First-principles data

PBEsol gives Rh₆Fe₂B(1 1 1) in Fm3̄m, No. 225 (t_film = 4.5 Å) an average nearest-neighbor distance of 2.132 Å, a film thickness measured between the outermost atomic centers of 2.209 Å and a separation of the closest pair of atoms of 2.007 Å.
r2SCAN predicts that ordered HfTa₃Si₀.₅Ge₁.₅ in C2, No. 5 has a ρ of 13.69 g/cc, an average nearest-neighbor distance of 2.641 Å, a cell length a of 8.936 Å, a lattice constant b of 8.838 Å, a c-axis length of 5.187 Å and a β (conventional cell) of 90.04 deg.